Computed values

- Ga2O3, S migration by the interstitial mechanism, β-phase, charge +2: RPA+ on r2SCAN's orbitals (remark: this method missed its lab check) migration barrier (along [0 1 0]) 0.84 eV